{"formula": "clean Ru(0001) surface", "case": "tricarbonyl(trimethylenemethane)ruthenium adsorbed on a full inhibitor layer of (dimethylamino)dimethyl(3,3,3-trifluoropropyl)silane (bound by SiMe2(C2H4CF3)(NMe2) → SiC7H15NF3* + ½ H2; 1.9 per nm²), less one molecule per cell,, in-plane cell area 1.57 nm²", "xc": "transition-state theory on rev-vdW-DF2//r2SCAN+rVV10", "remark": "not checked against measurements; with estimated vibrations", "Arrhenius parameter Ea of molecular desorption at 250 °C [eV]": 0.99, "150 °C rate constant for desorption as the intact molecule, as log10(k/s⁻¹)": 6.4, "250 °C rate constant for desorption as the intact molecule, as log10(k/s⁻¹)": 8.7, "350 °C rate constant for desorption as the intact molecule, as log10(k/s⁻¹)": 10.2}
{"formula": "amorphous Si3N4 with 4.3 NH2 and 4.3 NH per nm²", "case": "reaction N-H* + MoCl5 → N-MoCl4* + HCl at a full inhibitor layer of phenol (bound by phenol → C6H5O* + H*; 1.7 per nm²), less one molecule per cell,, 1.16 nm² cell", "xc": "optB88-vdW//r2SCAN+rVV10", "remark": "not checked against measurements; its edge-sharing tetrahedra may be unusually reactive; one patch of a glass that a learned potential made; the slab has a lower form", "apparent activation energy relative to the separated reactants [eV]": -1.06, "ΔETS = ETS(with inhibitor) − ETS(without inhibitor), best site on each surface [eV]": -0.04, "reaction energy with the products still adsorbed, referenced to the separated reactants [eV]": -1.36, "overall energy change of reaction from isolated reactants to isolated products [eV]": -1.01}
{"formula": "dried a-SiO2 with strained, exposed Si sites and 1.4 free OH/nm²", "case": "reaction Ru(tmm)(CO)3 → Ru(tmm)(CO)2* + CO (Ru(tmm)(CO)3 = tricarbonyl(trimethylenemethane)ruthenium) at a full inhibitor layer of butanethiol (bound by BuSH → C4H9S* + H*; 0.7 per nm²), in-plane cell area 1.45 nm²", "xc": "r2SCAN+rVV10", "remark": "not checked against measurements; one patch of a glass that a learned potential made; the slab has a lower form", "reaction energy with the products still adsorbed, referenced to the separated reactants [eV]": 0.83, "overall energy change of reaction from isolated reactants to isolated products [eV]": 1.06}
{"formula": "amorphous MoO3 with 4.1 OH/nm² (model of the native oxide on Mo)", "case": "reaction Ru(EtCp)(dmpd) → RuC14H20* (in which its Ru-C bond parts; Ru(EtCp)(dmpd) = (2,4-dimethylpentadienyl)(ethylcyclopentadienyl)ruthenium), 1.46 nm² slab cell, gas phase at 10 Pa", "xc": "transition-state theory on HSE06-D3(BJ)//r2SCAN+rVV10", "remark": "r2SCAN+rVV10 missed its lab check on sticking probabilities; a spin crossing wasn't calculated; an approximate top, which may be no true saddle; an electron probably moves on adsorption; its electronic state is in doubt; one patch of a glass that a learned potential made; the adsorbed molecule is an ion; the path was followed in a higher electronic state; with estimated vibrations", "Arrhenius activation energy Ea with the adsorbed state as initial state, T = 250 °C [eV]": 1.23, "decadic logarithm of the rate coefficient in s⁻¹ for reaction out of the adsorbed state at 250 °C": 0.5, "log10 of the site-normalised forward rate (s⁻¹) at 250 °C, reverse step neglected": 0.5}
{"formula": "TiN (100), bare", "case": "reaction [C7H6O]* + Mo(CO)6 → [C7H6O]Mo(CO)5* + CO at a full inhibitor layer of benzaldehyde (bound by benzaldehyde → benzaldehyde*; 2.2 per nm²), in-plane cell area 1.78 nm²", "xc": "optB88-vdW//r2SCAN+rVV10", "remark": "not checked against measurements; other bonds change too", "reaction energy with the products still adsorbed, referenced to the separated reactants [eV]": 0.06}
{"formula": "half-monolayer Cl adsorbed in the fourfold hollows of Cu(100) (c(2×2) overlayer)", "case": "reaction Ru(tmm)(CO)3 → Ru(tmm)(CO)2* + CO* (and then CO leaves to the gas; Ru(tmm)(CO)3 = tricarbonyl(trimethylenemethane)ruthenium), in-plane cell area 1.01 nm²", "xc": "optB88-vdW//r2SCAN+rVV10", "remark": "r2SCAN+rVV10 missed its lab check on barriers; a higher saddle may lie on the way", "energy barrier with respect to the adsorbed state [eV]": 1.79, "apparent activation energy relative to the separated reactants [eV]": 1.23}
{"formula": "amorphous HfO2 with 6.7 OH/nm²", "case": "reaction O-H* + HfCp(OMe)3 → O-Hf(C5H5)(OMe)2* + MeOH (HfCp(OMe)3 = (cyclopentadienyl)trimethoxohafnium) at a full inhibitor layer of butanethiol (bound by BuSH + OH* → C4H9S* + H2O; 3.3 per nm²), less one molecule per cell,, 1.19 nm² slab cell, gas phase at 10 Pa", "xc": "transition-state theory on ωB97M-V//r2SCAN+rVV10", "remark": "not checked against measurements; one patch of a glass that a learned potential made; with estimated vibrations", "log10 of the net turnover frequency in s⁻¹ at 150 °C, neglecting competing reactions": 3.7, "log10 of the net turnover frequency in s⁻¹ at 250 °C, neglecting competing reactions": 4.0, "log10 of the net turnover frequency in s⁻¹ at 350 °C, neglecting competing reactions": 3.1}
{"formula": "pristine cubic TaN(100), distorted", "case": "trimethoxy(propyl)silane adsorbed, in-plane cell area 1.54 nm²", "xc": "r2SCAN+rVV10", "remark": "a structure isn't fully relaxed; the ideal slab's distortion is peculiar to this cell", "change in surface dipole moment per simulation cell upon adsorption (positive when its positive end faces outward) [e Å]": 0.65, "work function change upon adsorption [eV]": -0.82, "zero-point vibrational energy correction to E_ads [eV]": 0.07, "harmonic adsorption entropy at 250 °C and 1 bar [J/(mol K)]": -264}
{"formula": "clean W(110) surface", "case": "MoF6 adsorbed on a full inhibitor layer of (dimethylamino)trimethylsilane (bound by SiMe3(NMe2) → SiC5H14N* + ½ H2; 2.0 per nm²), 1.48 nm² slab cell, gas phase at 10 Pa", "xc": "transition-state theory on r2SCAN+rVV10", "remark": "not checked against measurements; with estimated vibrations", "log₁₀ of the equilibrium fractional surface coverage of the undissociated molecule at 400 °C, reactions excluded": 0.0}
{"formula": "Mo(110), with half a layer of O in threefold hollows (2×1)", "case": "reaction Hf(NMe2)4 → C8H23HfN4* + H* (by C-H scission, on the surface's metal atoms; Hf(NMe2)4 = tetrakis(dimethylamido)hafnium) at a full inhibitor layer of aniline (bound by aniline → C6H6N* + ½ H2; 3.9 per nm²), 1.82 nm² cell", "xc": "optB88-vdW//r2SCAN+rVV10", "remark": "not checked against measurements; the inhibitors move aside, over an unknown barrier", "apparent activation energy relative to the separated reactants [eV]": 0.58, "energy barrier with respect to the adsorbed state [eV]": 1.56, "ΔETS = ETS(with inhibitor) − ETS(without inhibitor), best site on each surface [eV]": 2.81}
{"formula": "clean Rh(111) surface", "case": "reaction C4H9S* → C4H8 + SH* at a full inhibitor layer of butanethiol (bound by BuSH → C4H9S* + ½ H2; 7.0 per nm²), in-plane cell area 0.99 nm²", "xc": "transition-state theory on rev-vdW-DF2//r2SCAN+rVV10", "remark": "r2SCAN+rVV10 missed its lab check on layers' densities and losses; a higher saddle may lie on the way; a lower path may exist; its electronic state is in doubt; r2SCAN+rVV10's magnetism here may be an artefact; with estimated vibrations", "Arrhenius activation energy for the forward reaction (250 °C) [eV]": 2.20, "log10(kf/s⁻¹) at 250 °C": -8.5, "log kb (base 10, backward reaction, s⁻¹) at 250 °C": -2.1}
{"formula": "OH-covered wurtzite CoO(0001) (5.7 bridging OH/nm²) as a model for the native oxide on Co", "case": "bis(ethylcyclopentadienyl)ruthenium adsorbed on a full inhibitor layer of (dimethylamino)trimethylsilane (bound by SiMe3(NMe2) + H* → SiC3H9* + C2H7N; 2.8 per nm²), less one molecule per cell,, in-plane cell area 1.40 nm²", "xc": "transition-state theory on HSE06-D3(BJ)//r2SCAN+rVV10", "remark": "not checked against measurements; with estimated vibrations", "Arrhenius parameter Ea of molecular desorption at 250 °C [eV]": 0.95, "150 °C rate constant for desorption as the intact molecule, as log10(k/s⁻¹)": 6.9, "250 °C rate constant for desorption as the intact molecule, as log10(k/s⁻¹)": 9.1, "350 °C rate constant for desorption as the intact molecule, as log10(k/s⁻¹)": 10.6}
{"formula": "native-oxide model for ruthenium consisting of a disordered RuO2 layer on Ru(0001) with 3.8 OH per square nanometre", "case": "tetrakis(dimethylamido)zirconium adsorbed, in-plane cell area 1.57 nm²", "xc": "r2SCAN+rVV10", "remark": "includes a change of the surface's moments; includes a rearrangement of the surface; one patch of a glass that a learned potential made", "d(Zr_ads–O_surf), shortest [Å]": 2.17, "d(N_ads–Ru_surf), shortest [Å]": 2.06, "max. Δd/d0 of the molecule's Zr-N bonds on adsorption [%]": 11, "net charge of the adsorbed molecule by Bader charge analysis [e]": 0.65}
{"formula": "Si(100)-(2×1), with one H on each dimer atom, carrying the product of Si-H* + Ru(cymene)(chd) → Si-Ru(cymene)(chd·H)*", "case": "H2 adsorbed, 1.18 nm² slab cell, gas phase at 10 Pa", "xc": "transition-state theory on HSE06-D3(BJ)//r2SCAN+rVV10", "remark": "not checked against measurements; the precursor's own reaction is doubtful", "log₁₀ of the equilibrium fractional surface coverage of the undissociated molecule at 250 °C, reactions excluded": -6.7}
{"formula": "amorphous Al2O3 with 7.2 OH/nm²", "case": "reaction MoCl5 → MoCl4* + Cl* at a full inhibitor layer of 1,2-ethanedithiol (bound by ethanedithiol + OH* → C2H5S2* + H2O; 2.7 per nm²), 1.11 nm² slab cell, gas phase at 10 Pa", "xc": "transition-state theory on HSE06-D3(BJ)//r2SCAN+rVV10", "remark": "not checked against measurements; from a constrained structure, not a true saddle; its electronic state is in doubt; one patch of a glass that a learned potential made; the slab has a lower form; with estimated vibrations", "decadic logarithm of the rate coefficient in s⁻¹ for reaction out of the adsorbed state at 400 °C": 1.9}
{"formula": "hydroxylated monoclinic ZrO2(-111) facet bearing 4.5 bridging OH groups per square nanometer", "case": "reaction O-H* + MoO2(acac)2 → O-MoO(OH)(acac)2* (MoO2(acac)2 = bis(acetylacetonato)dioxomolybdenum), in-plane cell area 1.33 nm²", "xc": "r2SCAN+rVV10", "remark": "crowded by its periodic images", "dTS(H–O) of the bond formed in the reaction [Å]": 1.22, "dTS(Mo–O) of the bond formed in the reaction [Å]": 1.97, "dTS(O–H) of the bond cleaved in the reaction [Å]": 1.19, "lower bound on the imaginary frequency along the reaction coordinate at the transition state [1/cm]": 1283}
{"formula": "amorphous Ta2O5 surface with 4.7 OH per nm², after dissociative adsorption Ru(chd)(CO)3 → Ru(chd)(CO)2* + CO", "case": "reaction Ru(chd)(CO)2* + H2 → Ru(chd)(CO)(H2)* + CO, 1.27 nm² slab cell, gas phase at 10 Pa", "xc": "transition-state theory on rev-vdW-DF2//r2SCAN+rVV10", "remark": "not checked against measurements; one patch of a glass that a learned potential made; the ligand could probably leave far faster unaided; the precursor's own reaction is doubtful; the slab has a lower form; with estimated vibrations", "log10 of the net turnover frequency in s⁻¹ at 150 °C, neglecting competing reactions": -16.7, "log10 of the net turnover frequency in s⁻¹ at 250 °C, neglecting competing reactions": -12.8, "log10 of the net turnover frequency in s⁻¹ at 350 °C, neglecting competing reactions": -10.1, "log10 of the net turnover frequency in s⁻¹ at 450 °C, neglecting competing reactions": -8.2}
{"formula": "Ge(100)-(2×1) with two H per dimer, one on each dimer atom", "case": "reaction MoCl5 → MoCl4* + Cl*, in-plane cell area 1.28 nm²", "xc": "HSE06-D3(BJ)//r2SCAN+rVV10", "remark": "r2SCAN+rVV10 missed its lab check on barriers; a lower path may exist; an electron probably moves on adsorption; its electronic state is in doubt", "energy barrier with respect to the adsorbed state [eV]": 0.86}
{"formula": "amorphous TiO2 with 4.1 OH per nm²", "case": "reaction Mo(C6H6)2 → Mo(C6H6)* + C6H6, 1.46 nm² cell", "xc": "rev-vdW-DF2//r2SCAN+rVV10", "remark": "not checked against measurements; a structure isn't fully relaxed; one patch of a glass that a learned potential made", "overall energy change of reaction from isolated reactants to isolated products [eV]": 0.31}
{"formula": "bare Pt(111)", "case": "reaction Ru(tmm)(CO)3 → Ru(tmm)(CO)2* + CO* (Ru(tmm)(CO)3 = tricarbonyl(trimethylenemethane)ruthenium) at a full inhibitor layer of pyridine (bound by pyridine → C5H4N* + ½ H2; 4.2 per nm²), less one molecule per cell,, 1.67 nm² cell, gas at 10 Pa", "xc": "transition-state theory on r2SCAN+rVV10", "remark": "not checked against measurements; from a constrained structure, not a true saddle; the inhibitors move aside, over an unknown barrier; the product can fall back, so it assumes a further step that takes 1 s; the top may be a constrained point on the way into the layer; with estimated vibrations", "log10 of the net turnover frequency in s⁻¹ at 150 °C, neglecting competing reactions": 0.1, "log10 of the net turnover frequency in s⁻¹ at 250 °C, neglecting competing reactions": -0.5, "log10 of the net turnover frequency in s⁻¹ at 350 °C, neglecting competing reactions": -2.2}
{"formula": "model native oxide of W (amorphous WO3, 4.1 OH per nm²) bearing O-MoOCl3* from O-H* + MoOCl4 → O-MoOCl3* + HCl", "case": "reaction MoOCl3* + H2 → MoHOCl2* + HCl, in-plane cell area 1.46 nm²", "xc": "ωB97M-V//r2SCAN+rVV10", "remark": "not checked against measurements; one patch of a glass that a learned potential made; the precursor's own reaction is doubtful; the reference surface relaxed to a lower form", "energy barrier with respect to the adsorbed state [eV]": 1.30, "apparent activation energy relative to the separated reactants [eV]": 1.17, "reaction energy with the products still adsorbed, referenced to the separated reactants [eV]": 0.38, "overall energy change of reaction from isolated reactants to isolated products [eV]": 0.69, "desorption energy of the gaseous by-product [eV]": 0.31}
{"formula": "bare Ru(0001) versus α-cristobalite SiO2(101) with 4.9 Si-H per nm²", "case": "initial uptake of bis(cyclopentadienyl)ruthenium with no inhibitor, precursor supplied at 10 Pa", "xc": "transition-state theory on r2SCAN+rVV10 (no better than guessing on published processes)", "remark": "this method missed its lab check on sticking probabilities; first steps on ideal surfaces, not a film's selectivity; this approach missed its lab check on selectivity; uptake on Ru(0001) may be too high", "log10 of the uptake rate on Ru(0001) over that on H-terminated cristobalite (150 °C)": 28.4, "log10 of the uptake rate on Ru(0001) over that on H-terminated cristobalite (250 °C)": 22.9, "log10 of the uptake rate on Ru(0001) over that on H-terminated cristobalite (350 °C)": 19.3}